Mn2SiO4 (Pnma): theory against experiment

Formation energy: calculated: PBEsol -1.923 eV/atom; optB88-vdW -2.156 eV/atom; PBE+U -2.548 eV/atom; B3LYP -2.503 eV/atom; HSE06 -2.402 eV/atom; r2SCAN+rVV10 -2.452 eV/atom; LDA -2.026 eV/atom; r2SCAN+U -2.529 eV/atom; r2SCAN -2.415 eV/atom; PBE0 -2.414 eV/atom; PBE -1.937 eV/atom; revPBE -1.866 eV/atom; SCAN -2.387 eV/atom; rVV10 -2.06 eV/atom | lab: -1730.5 kJ/mol, or -2.5622 eV/atom (formation enthalpy, 298 K); -1730 kJ/mol, or -2.561 eV/atom (formation enthalpy, orthorhombic, 298 K); -413.5 kcal/mol, or -2.562 eV/atom (formation enthalpy, tephroite, 298 K)
Grüneisen parameter at 300 K: calculated: r2SCAN+U, quasi-harmonic to first order 1.24 | lab: 1.059 (olivine, 298 K, Hill average of single-crystal constants); 1.06 (300 K)